Calculated properties

At the r²SCAN+rVV10 level, tetragonal Bi2O2Se(101) on cubic Si(100), fit 4 shows an ideal work of separation (W_sep) of 1.37 J/m^2, a closest atomic contact across the interface of 1.63 Å and an interface dipole (ID) of -1.10 eV.

According to r²SCAN+rVV10, hexagonal Zr(10-10) on rhombohedral GaGeTe(0001) (remark: this method failed a lab check: work of separation) has an ideal work of separation (W_sep) of 1.82 J/m^2.

According to r²SCAN+rVV10, R-3m Pt3Te4(0001) on P-31m SrSb2O6(10-11) (remark: this method failed a lab check: work of separation) has an ideal work of separation (W_sep) of 0.415 J/m^2.

At the r²SCAN+rVV10 level, cubic Ca3BiN(110) on cubic Ag2O(110) shows an ideal work of separation (W_sep) of 2.65 J/m^2, a closest atomic contact across the interface of 2.25 Å and an interface dipole (ID) of -2.31 eV.

According to r²SCAN+rVV10, cubic GaSb(110) on monoclinic AlNbO4(110) has an ideal work of separation (W_sep) of 0.532 J/m^2, a closest atomic contact across the interface of 2.01 Å and an interface dipole (ID) of 0.212 eV.

At the r²SCAN+rVV10 level, cubic Pt(100) on cubic CaTe(100) (remark: this method failed a lab check: work of separation) shows an ideal work of separation (W_sep) of 2.07 J/m^2.

According to r²SCAN+rVV10, cubic Pt(100) on tetragonal PdS(001) (remark: this method failed a lab check: work of separation) has an ideal work of separation (W_sep) of 2.57 J/m^2.

According to r²SCAN+rVV10, tetragonal Cu2HgGeS4(110) on cubic CdTe(110) has an ideal work of separation (W_sep) of 0.418 J/m^2, a closest atomic contact across the interface of 2.49 Å and an interface dipole (ID) of 0.734 eV.